Computed values

Compound & Method & Remark & Base-10 logarithm of the forward reaction rate constant in s⁻¹ at 200 °C & Base-10 logarithm of the forward reaction rate constant in s⁻¹ at 300 °C & Base-10 logarithm of the forward reaction rate constant in s⁻¹ at 400 °C & log10 of the reverse reaction rate per site in s⁻¹ at unit coverages and 300 °C & Reactive sticking coefficient at 300 °C (log10) \\
\hline
splitting of Al(CH3)2Cl* into Al(CH3)Cl* + CH3* on the mixed aluminum/nickel-terminated NiAl(110) surface & harmonic transition-state theory on optB88-vdW//rev-vdW-DF2 & the same calculation in rev-vdW-DF2 missed its lab check on barriers & 9.5 & 10.0 & 10.4 & 11.8 & 0.0 \\